Computed values

Task: estimate the r2SCAN result for Ba6BiSb2Br3 (C2/m) (remark: doubtful).
Answer: mean electronic relative permittivity 5.982 and long-wavelength refractive index (mean over directions) 2.446

Q: What does GLLB-SC give for BaMg3S4 (P63/mmc)?
A: The hole mass (harmonic mean over directions) is 0.567 m_e.

Task: estimate the HSE03 result for L12 TiAl3 (Pm-3m) (+1% biaxial strain in the (001) plane, other dimensions held) (remark: without LO-TO splitting).
Answer: highest zone-center phonon frequency 342 cm⁻¹

Q: What does r2SCAN give for BaPbCdO2Br2 (Cm, monoclinic)?
A: The calculated smallest direct gap is 3.158 eV.